Q: What does RPBE on rescaled r2SCAN geometries give for the V_Ta–N complex in tantalum aluminum carbide (Ta₂AlC) (P6₃/mmc, #194) (N coordinated by 3 Al and 1 Ta, vacancy formation energy included, N referenced to N₂ gas and removed Ta to elemental Ta) (remark: not checked against measurements; a site further from the vacancy may bind it more)?
A: The solution energy (without zero-point energy) is 2.72 eV and the solution energy (with zero-point energy from r2SCAN) is 2.76 eV.

Task: estimate the r2SCAN ΔSCF on r2SCAN+rVV10 geometries result for a surface O atom (bonded to Ti, and to Ti of the adsorbate; accepting an H bond from O; 0.1 Å above the adsorbate-free surface's top heavy atom) beside the adsorbed product of the step O-H* + Ti(NEt2)4 → O-Ti(NEt2)3* + HNEt2 on (001)-oriented anatase TiO₂ after surface hydroxylation (4.7 × 10¹⁴ terminal OH groups/cm²) (at a coverage of 0.78/nm²) (remark: its lab check passed, but had no case like this; the real surface's full reconstruction is left out; the product may have lower forms).
Answer: core-level O 1s binding energy (from the vacuum level of the adsorbate-free surface, calibrated to one measured line) 535.53 eV, core-level O 1s binding-energy shift (relative to the substrate's own line) -0.12 eV, initial-state part of the O 1s shift (relative to the substrate's own line) -0.39 eV and final-state (screening) part of the O 1s shift (relative to the substrate's own line) 0.27 eV

Q: What does r2SCAN meta-GGA give for a-Ga-Zn-O (Ga:Zn = 2:1) containing an F_i defect (fluorine incorporated as fluoride, bridging gallium (1.92 Å) and zinc (2.09 Å), defect charge -1) (remark: a learned potential made the glass)?
A: The highest harmonic wavenumber of the defect's atoms, with the host held is 384 cm-1 and the Bader charge of that F is -0.79 e.

Task: estimate the optB88-vdW//rev-vdW-DF2 result for the elementary step AlClF* → AlCl* + F* at the Al/Ru-terminated (110) surface of RuAl (remark: the same calculation in rev-vdW-DF2 missed its lab check).
Answer: activation barrier from the adsorbed reactant 0.57 eV

Task: estimate the detailed balance with unit sticking on rev-vdW-DF2 result for Al(N(CH₃)₂)2Cl* on Al-terminated Ni₂Al₃(101̄1) (remark: this method missed its lab check on binding energies).
Answer: log10 of the desorption rate constant in s⁻¹ (200 °C) -15.1, log10 of the desorption rate constant in s⁻¹ (300 °C) -9.0 and log10 of the desorption rate constant in s⁻¹ (400 °C) -4.8

Task: estimate the PBEsol on HSE06 geometries result for Al replacing Si paired with a Na interstitial in alpha-quartz silica (charge -1, spin 1/2, about C1 symmetry, nucleus: Na with 6 O at 2.19 to 2.43 Å, part of the defect, 2.7 Å from the atom with the most spin) (remark: this charge is never the stable one; the isotropic part lacks core polarization).
Answer: isotropic ²³Na hyperfine coupling a 14.7 MHz and axial ²³Na hyperfine coupling b (A∥ = a + 2b) 0.42 MHz

Q: What does HSE06 hybrid DFT give for Zn on Hf's site near the interface of amorphous HfO2 on amorphous InGa3Zn2O8 (0.9 Å into the amorphous HfO2 from interface 2, at a site bonded to 6 O) (remark: one site in one model; involves a charge at which the stack's own anions bond to each other; this method missed its lab check; includes rebonding)?
A: The mass-weighted displacement ΔQ between the charge states (0/-2) is 10.4 amu^½ Å.

Task: estimate the r2SCAN molecular dynamics result for one impact of a neutral 50 eV Ar atom on hydroxylated monoclinic HfO2(-111), with 2.3 terminal OH, 2.3 bridging OH and 2.3 H2O per nm² (incident along the normal, on a line that passes 1.16 Å from H 0.2 Å above the top and 1.18 Å from O 0.3 Å below the top, slab at 0 K, depths below the host's highest atom, negative above it) (remark: the total energy wasn't well conserved; one trajectory, not a mean).
Answer: gain in potential energy (at 176.5 fs) 18.34 eV, gain in potential energy (at 216.6 fs) 18.73 eV and gain in potential energy (at 298.3 fs) 17.69 eV

Task: estimate the r2SCAN meta-GGA result for an In atom (neighbours O at 2.16, 2.25, 2.31, 2.33 and 2.34 Å; H at 1.87 Å; nearest metal Zn at 2.88 Å; 1.87 Å from the defect) at an O vacancy holding one H (charge -1; as H on metal; the missing O was bonded to 1 In, 1 Ga and 1 Zn; nearest metals Ga at 1.8 Å, Zn at 1.9 Å, Zn at 2.5 Å, In at 2.7 Å and Ga at 3.6 Å) in a-In–Ga–Zn–O with cation ratio In:Ga:Zn = 2:1:2 (remark: such values missed their lab check, which had only other elements; a learned potential made the glass; it may ionize in a larger cell; metals trap two of the electrons, and in HSE06 such forms are almost never as stable as charge +1).
Answer: quadrupole coupling C_Q of ¹¹⁵In -154 MHz and field-gradient asymmetry η 0.41

Q: What does LAK on r2SCAN geometries give for an O atom (bonded to 1 In and 3 Zn at 1.96 to 2.28 Å) in amorphous oxide of In and Zn in the atomic ratio 1:2 (pristine, quenched model 6) (remark: such values missed their lab check; a learned potential made the glass)?
A: The quadrupole coupling C_Q of ¹⁷O is -1.13 MHz.

Q: What does r2SCAN meta-GGA give for an O atom (bonded to 3 In and 1 Zn; 2.68 Å from the defect) (the lower in shift of 2 such) at an O vacancy holding two H (charge 0; as two H on metals; the missing O was bonded to 4 In; nearest metals In at 1.9 Å, In at 2.1 Å, In at 2.4 Å, In at 2.6 Å and In at 3.4 Å) in amorphous In-Zn oxide (In:Zn = 2:1) (remark: not checked against measurements; a learned potential made the glass; with the core hole its sign may differ)?
A: The initial-state O 1s binding-energy shift (relative to its element's mean in the defect-free film) is -0.48 eV and the initial-state O 1s binding-energy shift (relative to the same atom without the defect) is 0.13 eV.

Task: estimate the r2SCAN+rVV10 result for a 2-atom Au cluster on β-Si₃N₄(101̄0) with 4.5 NH₂ and 4.5 NH per nm² (lowest-energy flat-lying configuration) (remark: may include a change of the surface itself).
Answer: shortest Au-Au distance within the cluster 2.54 Å, shortest distance to a surface N atom 2.25 Å, net Bader charge on the cluster -0.29 e, net Hirshfeld spin moment on the cluster 0.0 μB and adhesion energy against the free cluster frozen in this shape (positive if bound) 2.92 eV

Task: estimate the r2SCAN meta-GGA result for an O atom (bonded to 1 In and 3 Zn; 2.62 Å from the defect) at an O vacancy holding two H (charge +2; as one H on metal and a hydroxyl; the missing O was bonded to 3 In and 1 Zn; nearest metals In at 2.1 Å, In at 2.1 Å, Zn at 2.5 Å, In at 2.6 Å and Zn at 3.2 Å) in a-In–Ga–Zn–O with cation ratio In:Ga:Zn = 2:1:3 (remark: not checked against measurements; a learned potential made the glass; without the cell's charged background, about 0.2 eV higher per unit of positive charge; with the core hole its sign may differ).
Answer: initial-state O 1s binding-energy shift (relative to its element's mean in the defect-free film) 0.93 eV and initial-state O 1s binding-energy shift (relative to the same atom without the defect) 0.46 eV

Task: estimate the LDA on rescaled PBEsol geometries result for the (523) surface of tungsten (W) (Im3̄m, #229) (unreconstructed (211) vicinal) (remark: not checked against measurements).
Answer: surface energy 3.93 J/m2
In the lab, W (Im-3m) shows a mean surface energy of 2.9 J/m² (crystal-vapour).

Task: estimate the G0W0@ωB97X-D3(BJ)//ωB97X-D3(BJ) result for gaseous IrO4 (name: iridium tetroxide) (remark: not checked against measurements).
Answer: binding energy of occupied level 1 (counted from the highest, with levels of like energy grouped) 10.0 eV, binding energy of occupied level 2 (counted from the highest, with levels of like energy grouped) 12.4 eV, binding energy of occupied level 3 (counted from the highest, with levels of like energy grouped) 12.7 eV, binding energy of occupied level 4 (counted from the highest, with levels of like energy grouped) 13.2 eV, binding energy of occupied level 5 (counted from the highest, with levels of like energy grouped) 13.7 eV and binding energy of occupied level 6 (counted from the highest, with levels of like energy grouped) 14.0 eV

Q: What does harmonic transition-state theory on optB88-vdW//rev-vdW-DF2 give for the reaction SiH3N(CH3)2* → N(CH3)2* + SiH3* on Si-terminated C54-TiSi2(111) precovered with 3.9 (Cp) per nm² (slab cell with a surface area of 1.82 nm²) (remark: the same calculation in rev-vdW-DF2 missed its lab check on clean surfaces' barriers; the layer has a lower arrangement that the search missed; the surface itself rearranges; the layer rearranges into a higher form than its reference, and a lower one may exist; getting through the layer probably has a higher barrier; may be too fast, as any rise to the separated fragments isn't counted)?
A: The log10 of the reaction probability per collision from the gas (300 °C, if the layer doesn't block it) is -12.1.